Within r2SCAN, VCoAs in P-62m is found to have a field gradient Vzz (V) of -2.62 ×10²¹ V/m², a field gradient's asymmetry (V) of 0.63, a quadrupole coupling size (V) of 3.29 MHz, a highest NQR line (V) of 0.675 MHz, a field gradient Vzz (Co) of -2.52 ×10²¹ V/m² and a field gradient's asymmetry (Co) of 0.25.
ordered HfPdAgIn0.5Al0.5 in P-4m2 was studied in r2SCAN, where its states at Fermi level with spin-orbit coupling equals 0.37 per eV per atom.